Within r2SCAN meta-GGA, Ge at the fcc Cu Σ5 (210)[001] symmetric tilt GB (substituting for Cu 2.6 Å from the boundary plane, one solute atom per 0.86 nm²) (remark: this method missed its lab check) is found to have an impurity segregation energy with respect to the substitutional position in bulk Cu (negative = attractive) of -0.04 eV.